Simulation summary

compound & space group & system & functional & remark & result & measured \\
\hline
TiZnZr & #123 & - & HSE06 hybrid DFT & without LO-TO splitting & highest-frequency Γ mode without LO–TO splitting 259 1/cm & - \\
HfN2OZr & #107 & - & PET-OMat-S+D3(BJ) (machine-learned potential) & without LO-TO splitting & highest-frequency Γ mode without LO–TO splitting 780 1/cm & - \\
CsLiCdTe2 & I-4m2 & - & DFT (PBEsol) & - & computed electronic band gap 1.53 eV & - \\
Heusler Pd2SnTi & - & - & r2SCAN meta-GGA & - & wavenumber of the lowest-lying optical phonon at the Brillouin zone centre (negative if imaginary) 88.02 1/cm & - \\
Pb2SSe2Sn & #164 & - & HSE06 hybrid DFT & - & computed lowest direct band-gap energy E_dir 0.440 eV & - \\
IrMn3 & #223 & - & HSE06 hybrid DFT & not the ground state & computed electronic band gap 0.00 eV & IrMn3 (L12 (AuCu3 type), Pm-3m): band gap 0 eV (metallic, no gap) \\
AuPt2Sc3 & #123 & - & r2SCAN meta-GGA & - & ΔH_f -1.18 eV/atom & - \\
AsCaNNi & #129 & - & HSE06 hybrid DFT & - & ΔH_f -0.66 eV/atom & - \\
LaZn3 & #194 & on the lattice of LaAl3 & r2SCAN meta-GGA & - & computed electronic band gap 0.00 eV & - \\
Cl6Cs2GeZn & #225 & - & DFT (PBEsol) & doubtful: two programs disagree under PBEsol & mean atomic volume 26.4 Å3/atom & - \\
Mg2Ti3 & #166 & - & TM & - & DOS near E_F (about ±0.2 eV) 1.156 states/eV per atom; spin polarization ratio near the Fermi energy -4.31 %; maximum spin magnetic moment on a single atom 0.667 μ_B & - \\
Ba4FIN2 & #166 & - & DFT (PBEsol) & - & ΔH_f -1.50 eV/atom & - \\
AlIn2N4Y & #82 & - & DFT (PBEsol) & doubtful & m_h* (harmonic average over directions) 2.187 m_0 & - \\
CuRu2 & #155 & on the lattice of Ru2Pt & WC & - & DOS near E_F (about ±0.2 eV) 1.446 states/eV per atom & - \\
GaInMgO4 & #160 & -3% biaxial strain in the (0001) plane & PBEsol on HSE06 bands + spin-orbit coupling & - & electron mobility (directional average, 300 K) 243.8 cm2/V·s; average electron mobility μ_e parallel to the strain plane at 300 K 265.5 cm2/V·s; electron mobility perpendicular to the strained plane at 300 K 200.5 cm2/V·s & - \\
Ag2Ba2S5Sc2Se & #8 & - & r2SCAN meta-GGA & - & wavenumber of the lowest-lying optical phonon at the Brillouin zone centre (negative if imaginary) 12.69 1/cm & - \\
Ga4InP5 & #44 & - & PET-OMat-S (machine-learned potential) & - & ΔH_f -0.37 eV/atom & - \\
Au3PY & #99 & - & DFT (PBEsol) & - & elastic constant C33 146.6 GPa; elastic constant C44 21.69 GPa; Drude plasma energy ħω_p averaged over directions 4.481 eV; in-plane Drude plasma frequency 4.241 eV; unscreened plasma frequency along c 4.927 eV; orientation-averaged ρλ product 18.09 10⁻¹⁶ Ω m² & - \\
BaNi2O7Pb2 & #139 & - & r²SCAN+rVV10 & not the ground state & mean atomic volume 13.2 Å3/atom & - \\
KSe2Sm & #166 & at 1.5 GPa & HSE06 hybrid DFT & - & mean atomic volume 29.9 Å3/atom & - \\
Au & - & - & HSE12s & - & computed electronic band gap 0.00 eV & band gap 0 eV (a metal, no gap) \\
Ga3Nb & #139 & - & DFT-LDA & - & DOS near E_F (about ±0.4 eV) 0.204 states/eV per atom & - \\
AuBaMg & #187 & - & HSE06 hybrid DFT & - & wavenumber of the lowest-lying optical phonon at the Brillouin zone centre (negative if imaginary) 53.99 1/cm & - \\
AgGaIrTi & #216 & on the lattice of TiIrCuGa & DFT (PBEsol) & - & DOS near E_F (about ±0.2 eV) 0.809 states/eV per atom; mean Fermi speed 2.920 10⁵ m/s; Drude plasma energy ħω_p averaged over directions 3.957 eV; orientation-averaged ρλ product 10.41 10⁻¹⁶ Ω m² & - \\
AgAl7 & #12 & on the lattice of CuAl7 & TM & - & DOS near E_F (about ±0.2 eV) 0.367 states/eV per atom & - \\
InGa3TiSb5 & R3m & on the lattice of InGa3AlSb5 & HISS & - & total magnetic moment per atom 0.10 Bohr magnetons per atom & - \\
Hg5S2Te4Zn & #156 & - & Stillinger-Weber (force field) & - & bulk modulus B_0 50 GPa & - \\
TiSnPtS6 & R3 & at 4 GPa & r²SCAN0 & - & computed electronic band gap 1.76 eV & - \\
RhRu3 & #221 & - & HSE06 hybrid DFT & - & computed electronic band gap 0.00 eV & - \\
paratellurite (O2Te) & - & -2% biaxial strain in the (110) plane & HSE06+BSE & - & refractive index at λ = 589 nm from the Bethe–Salpeter equation 2.565 & unstrained O2Te (P41212): refractive index 2.35 \\
Hg5MgSSe5 & #8 & - & N12 & - & DOS near E_F (about ±0.4 eV) 0.110 states/eV per atom & - \\
NPtTi3 & #221 & - & PBEsol+DMFT & - & maximum long-time d-shell magnetic moment in the paramagnetic phase 0.136 μ_B; highest instantaneous on-site magnetic moment of the d electrons 1.558 μ_B; quasi-particle mass in units of the bare band mass 1.214 & - \\